Calculated properties

When the (11-20) surface of ScAl2 (P6/mmm) (11.1 Å film) is calculated with GGA-PBEsol (remark: doubtful), the average DOS within approximately ±0.2 eV of the Fermi level is 0.564 states/eV per atom.
We ran GGA-PBEsol on the point defect Ag_{Pd} in Pd2 Sb1 Sn4 (R-3m) (sublattice concentration 1/8) and found that its average DOS within approximately ±0.4 eV of the Fermi level is 0.470 states/eV per atom.
We ran GGA-PBEsol on a neutral As vacancy (site 4 of 7) in In4GaAl2As7 (Cm) (42-atom cell) (remark: doubtful) and found that its total spin moment m_s of the cell is 0.216 μB and its largest atomic spin magnetic moment is 0.022 μB.
When the point defect Au_{P} in wurtzite-derived Mg2PN3 (sublattice concentration 1/6) is calculated with PBEsol+SOC, the total spin moment m_s of the cell is 1.921 μB, the largest atomic spin magnetic moment is 0.432 μB and the largest absolute orbital contribution to an atom's magnetic moment is 0.128 μB.
When the point defect In_{i}^{0} in In1 Mg7 (C2/m) (in the magnesium-rich limit, using a cell of 32 atoms) is calculated with r²SCAN, the formation enthalpy is 1.8 eV.
When the (11-20) face of Co2 Ni1 Rh1 (P3m1) (3.8-Å-thick slab) is calculated with HSE, the calculated energy gap is 0.0 eV.
When the point defect v_{Pb}^{0} in O6 Pb1 Sr2 Ti1 (P2_1/c) (calculated in a cell of 40 atoms) is calculated with r2SCAN+rVV10, the total spin moment m_s of the cell is 4 μB and the largest atomic spin magnetic moment is 0.784 μB.
We ran r²SCAN on the point defect Cl_{S}^{0} in a sheet of Al1 Cl1 S1 (calculated in a cell of 36 atoms) (remark: doubtful) and found that its E_vac − E_F is 4.0 eV.
When FrKScAgCl6 (F-43m) is calculated with GGA-PBEsol, the calculated energy gap is 3.1 eV.
We ran DFT-LDA on the (10-10) face of Fe1 Ga3 Mg2 (P6_3/mmc) (4.5-Å-thick slab) and found that its E_vac − E_F is 3.7 eV.
When the (110) face of Mo1 W5 (P4/mmm) (8.9-Å-thick slab) is calculated with GGA-PBEsol, the E_vac − E_F is 4.9 eV.
We ran HSE on the (11-20) face of Cd1 Cl6 K1 Sb1 (P312) (10.3-Å-thick slab) and found that its ionization potential (IP) is 7.6 eV.
We ran HSE on Mn1 O8 Pt3 (R-3m) (remark: not the ground state) and found that its magnetization M is 0.2 μ_B/atom.
We ran MS1 on the (110) face of Au4 Mg1 Ti1 (P4/mmm) (4.8-Å-thick slab) and found that its E_vac − E_F is 4.6 eV.
When the (101) face of Pd1 Rh2 Ti3 (P4/mmm) (11.2-Å-thick slab) is calculated with r2SCAN+rVV10, the E_vac − E_F is 4.1 eV.
We ran HSE on the point defect Zn_{W} in WAs2 (tungsten diarsenide) (C2/m) (sublattice concentration 1/12) and found that its average DOS within approximately ±0.4 eV of the Fermi level is 0.292 states/eV per atom.